1. Cd2ZnTe3 (P3m1): HSE06 calculated lowest direct band-gap energy E_dir 1.552 eV